Calculated properties

r2SCAN+rVV10 gives F/Ag(100) with 18.1 F atoms nm⁻² adsorbed on the originally clean surface (1.33 nm² cell) (remark: a rebuilt layer, which a real surface needn't reach; from a provisional projection) a mean fluorine–silver ICOHP for added fluorine that is 6-fold coordinated by silver and sits over 0.6 Å below at least one of those atoms of -0.46 eV and an average ICOBI-derived bond order between added F and its bonded Ag neighbors (6 in all, at least one more than 0.6 Å above it) of 0.06.